Compound	System	Method	Remark	Lower limit of log10(uptake rate on TiN(100) / uptake rate on SiO2) at 150 °C	Lower limit of log10(uptake rate on TiN(100) / uptake rate on SiO2) at 250 °C	Lower limit of log10(uptake rate on TiN(100) / uptake rate on SiO2) at 350 °C	Upper limit of the common logarithm of the ratio of the uptake rate on the (100) surface of TiN to that on SiO2 at 150 °C	Upper limit of the common logarithm of the ratio of the uptake rate on the (100) surface of TiN to that on SiO2 at 250 °C	Upper limit of the common logarithm of the ratio of the uptake rate on the (100) surface of TiN to that on SiO2 at 350 °C
pristine TiN(100) against an amorphous SiO2 surface carrying 4.1 OH groups per nm²	initial uptake of tricarbonyl(trimethylenemethane)ruthenium after the inhibitor 1-hexyne (100 Pa; a full layer wherever it stays), precursor at 10 Pa	transition-state theory on rev-vdW-DF2//r²SCAN+rVV10 (no better than guessing on published processes)	this method missed its lab check on sticking probabilities; first steps on ideal surfaces, not a film's selectivity; one patch of a glass that a learned potential made; the limits are for a further step that takes 1 s or no time; the reference surface relaxed to a lower form; the slab has a lower form; this approach missed its lab check on selectivity; uptake on TiN(100) is rough	2.6	-25.8	-2.2	7.3	-20.9	8.5